DFT results

| Crystal | Symmetry | System | measured | Functional | Remark | Mean electron mass [electron masses] |
|---|---|---|---|---|---|---|
| GeBi4Te7 | P-3m1 | - | electron mass 0.27 m_e (conductivity mass, strongly degenerate n-type, reflectivity) | GGA-PBE | - | 0.11 |
| MgO6Sn5 | Cm | +2.4% strain along the [010] axis, no transverse cell relaxation | - | GGA-PBE | doubtful | 0.48 |
| Al2B4N3P3 | Amm2 | - | - | rev-vdW-DF2 | - | 0.64 |
| O2Si | P6222 | ε_biax = -0.75% in the (10-10) plane | O2Si (amorphous): electron mass 0.5 m_e (film, tunnelling effective mass, thermally grown thin oxide, Fowler-Nordheim tunnelling) | GGA-PBE | - | 0.53 |
| NaLiY2Te4 | Cm | - | - | GGA-PBEsol | - | 0.39 |
| ordered In0.25Ga0.75Se0.75S0.25 | P3m1 | (0001) biaxial strain, ε∥ = +2%, ε⊥ = 0 | - | optB88-vdW | - | 0.10 |
| ordered In0.5GaAl0.5O3 | Cm | ε_biax = +1.6% in the (001) plane | - | PBE+D4 | - | 0.22 |
| O6Pb2SnTi | R3m | - | - | GGA-PBEsol | - | 0.85 |